Computed values

yttrium scandium indium nitride YSc4InN6 (Pm, monoclinic), neutral Sc-site vacancy (site 4 of 4), 24-atom cell, from the pure elements | DFT-LDA (remark: doubtful: it includes the strain energy of another functional's geometry) | formation energy E_f: 10.17 eV
RbKMnF6 (F-43m) | vdW-DF-C09 | largest atomic spin magnetic moment: 2.596 μ_B
diiron silicide (Fe2Si) (P-3m1, trigonal), Ir dopant on a Fe site (next to 2 Fe and 6 Si), 1 in 24 | DFT (PBEsol) | a-axis lattice constant: 3.899 Å | c: 4.813 Å | ⟨d⟩ from the doped site to its 8 NNs: 2.491 Å | relative change in volume per atom: 1.595 %
GaSiO3 (P-31m, trigonal), (10-10) facet, 8.1 Å film | hybrid DFT (HSE06) | average nearest-neighbor distance: 1.727 Å | distance between the top and bottom atomic planes of the slab: 7.300 Å | shortest interatomic contact: 1.608 Å
intermetallic VWSn (I4/mmm, tetragonal), (101) facet, 6.2 Å film | hybrid DFT (HSE06) | average DOS within approximately ±0.2 eV of the Fermi level: 0.614 states/eV per atom
CrPO4F (C2/c, monoclinic), neutral Cr-on-P antisite defect, 28-atom cell | DFT (PBEsol) | average DOS within approximately ±0.4 eV of the Fermi level: 0.358 states/eV per atom | spin polarization near the Fermi level: 99.92 % | net spin magnetic moment per cell: 9 μ_B | largest atomic spin magnetic moment: 1.901 μ_B
ZrO2 (Pca21), Fe substituting for Zr, 1 in 8 | hybrid DFT (HSE06) | calculated maximum bandgap in the neighbourhood of the Fermi energy: 1.977 eV | calculated ε(lowest unoccupied) − ε(highest occupied): 1.977 eV | net spin magnetic moment per cell: 4 μ_B | largest atomic spin magnetic moment: 3.394 μ_B; vs measured: undoped ZrO2 (phase not stated): band gap = 5.8 eV (indirect)
Cu2HgSiTe3S (Cm, monoclinic) | DFT (r2SCAN) (remark: doubtful: the gap is so narrow that the bands may be inverted) | hole eff. mass (directional harmonic avg.): 0.205 m₀
PdNiGe2 (P21/m), (010) surface, 7.0 Å film | HISS | E_vac − EF: 4.59 eV
intermetallic Pd10ZnAg (C2/m, monoclinic) | MACE-MPA-0 (machine-learned potential) | enthalpy of formation: -0.12 eV atom⁻¹
hafnium aluminum germanide Hf2AlGe4 (P-4m2, tetragonal) | DFT (PBEsol) | elastic stiffness coefficient c33: 149.6 GPa | elastic stiffness coefficient c44: 72.04 GPa | Poisson's ratio (Hill): 0.261
intermetallic Ta2Pd3 (I4/mmm, tetragonal), W dopant on a Ta site, 1 in 10 | DFT (PBEsol) | substitution energy E_sub: 0.63 eV